First-principles data

r2SCAN + T-matrix and Boltzmann transport run on Ge-I, substitutional nickel (NiGe), charge state q = 0 (remark: this method missed its lab check; rough, as its electronic state depends on the k-points) finished: lattice thermal conductivity at room temperature for a defect concentration of 1 × 10¹⁷ cm⁻³ = 59.0 W/(m·K), lattice thermal conductivity (LTC) with 1 × 10^18 defects/cm^3 at room temperature = 53.7 W/(m·K), κ_ph (T = 300 K, n_def = 1 × 10¹⁹ cm⁻³) = 41.1 W/(m·K), κ_L at room temperature with 1 × 10²⁰ defects/cm³ = 20.5 W/(m·K), lattice thermal conductivity (LTC) with 1 × 10^21 defects/cm^3 at room temperature = 5.75 W/(m·K)